Calculated properties

Task: estimate the AM05 result for the neutral Cd vacancy (V_Cd) (next to 4 Te) in MgCd₄Se₂Te₃ (Cm) (supercell of 30 atoms) (remark: doubtful).
Answer: net spin moment of the cell 0.309 μB and largest spin moment on one atom 0.040 μB

Task: estimate the mTASK result for Ge substituting for Si (site 1 of 4) in TiSi4TaC6 (P3m1) (1 in 16).
Answer: density of states within about 0.4 eV of the Fermi level 0.147 states/eV per atom

Q: What does GGA-PBEsol give for Fe on the Pd site (Fe_Pd) in A15 V₃Pd (on 1 of 8 sublattice sites)?
A: The density of states within about 0.4 eV of the Fermi level is 1.262 states/eV per atom.

Q: What does GGA-PBEsol give for the (001) Ag₄Cu surface (P4/nmm) (19.1 Å thick film)?
A: The work function is 4.42 eV.

Task: estimate the BEEF-vdW result for Zn on the Cu site (Zn_Cu) in Cu₂FeGeSe₄ (Fmm2) (on 1 of 8 sublattice sites).
Answer: density of states within about 0.4 eV of the Fermi level 0.355 states/eV per atom, net spin moment of the cell 0.000 μB and largest spin moment on one atom 2.978 μB

Task: estimate the HSE06 hybrid DFT result for the (110) surface of TlCuHfS3 (Cmcm) (7.1 Å film).
Answer: mean distance to the nearest neighbour 2.423 Å, distance between the film's outermost nuclei 6.113 Å and shortest distance between two atoms 2.208 Å

Q: What does r2SCAN+D3(BJ) give for a neutral Sb vacancy (next to 4 In) in In7GaAs6Sb2 (Pm) (32-atom cell, from the pure elements)?
A: The formation energy is 2.37 eV.

Q: What does r2SCAN meta-GGA give for Nb3Ni (Pm-3n)?
A: The density of states within about 0.4 eV of the Fermi level is 1.093 states/eV per atom.

Task: estimate the PET-MAD-S 1.6 (machine-learned potential) result for the neutral Sn vacancy (V_Sn) in Hf₃C₂Sn MAX phase (vs. pure elements, 36 atoms/cell).
Answer: formation energy 2.41 eV

Task: estimate the GGA-PBEsol result for a (100) film of Al2BP3 (about 7 Å thick (on the ordered crystal's own axes), with N for the outermost P).
Answer: mean distance to the nearest neighbour 1.837 Å, height between the outermost atoms 5.457 Å and distance from a replaced site to the nearest atom of the rest of the film 1.476 Å

Task: estimate the r2SCAN+rVV10 result for a neutral Pt vacancy (next to 6 Se) in Pt3Se4 (R-3m) (28-atom cell).
Answer: mean outward shift of the defect site's first shell of neighbours -0.084 Å and largest shift of a host atom 0.581 Å

Task: estimate the HSE06 hybrid DFT result for the (001) Ba₂PN₃ surface (P1̄) (12.5 Å thick film).
Answer: calculated band gap 2.79 eV